Calculated properties

Ca1 Sr5 (space group P4/mmm)
functional: r²SCAN-L
formation enthalpy: 0.0 eV atom⁻¹

C7 Si5 Zr2 (space group R3m)
functional: PET-OMat-S (machine-learned potential)
formation enthalpy: -0.1 eV atom⁻¹